{"formula": "CuI(110)", "case": "reaction Cu* + CO(g) → Cu(CO)* at a top Cu atom (originally bonded to 3 I), 1.52 nm² cell", "xc": "ωB97M-V//r2SCAN+rVV10", "remark": "not checked against measurements", "ligand-uptake reaction energy [eV]": -0.55}
{"formula": "an O vacancy near the interface of amorphous Al2O3 on amorphous InGaZnO4", "case": "0.6 Å into the amorphous Al2O3 from interface 1, total charge 0, reaction: the O vacancy + H2 → 2 H on its cations", "xc": "HISS", "remark": "one path at one site in one model; an end point may not be fully relaxed; may include a change elsewhere in the stack; its electrons have left the vacancy; not checked against measurements", "activation energy of the reverse reaction [eV]": 0.88}
{"formula": "Si0.5Ge0.5(100)-(2×1):Cl surface (one Cl on each dimer atom) with 3.3 O per nm² then adsorbed", "case": "reaction H2O(g) → O(surface) + H2(g), 1.23 nm² cell", "xc": "rev-vdW-DF2//r2SCAN+rVV10", "remark": "r2SCAN+rVV10 missed its lab check on metals; a rebuilt layer, which a real surface needn't reach; one random arrangement of the alloy", "mean energy change of the reaction on going from zero to this coverage [eV]": -1.20}
{"formula": "adsorbed NH on the (211) surface of rhodium", "case": "1.07 nm² cell", "xc": "RPBE//rev-vdW-DF2", "average formation energy per adsorbate at a coverage of 13.1 nm⁻², relative to gas-phase NH3 and H2 [eV]": 1.04, "average formation energy per adsorbate at a coverage of 15.0 nm⁻², relative to gas-phase NH3 and H2 [eV]": 1.13, "average formation energy per adsorbate at a coverage of 16.9 nm⁻², relative to gas-phase NH3 and H2 [eV]": 1.27}